[TPSS] Cs3RbMg4P4 (I4mm) (remark: doubtful: it includes the strain energy of another functional's geometry): alloy formation enthalpy from the P4/nmm parent compounds CsMgP and RbMgP = 2.340 meV/atom